DFT results

[rMS-RPBEl] Pt2VTi3Si3 in P3m1, No. 156 (remark: doubtful: it includes the strain energy of another functional's geometry): formation enthalpy = -0.20 eV per atom
[r2SCAN meta-GGA] Ag3Ca2BaO6 in C2/m, No. 12: formation enthalpy = -1.61 eV per atom
[MACE-MPA-0 (machine-learned potential)] V2Rh2GaAl in P-6m2: formation enthalpy = -0.49 eV per atom
[r2SCAN meta-GGA] SnIrBaO6 in P312, No. 149: formation enthalpy = -1.69 eV per atom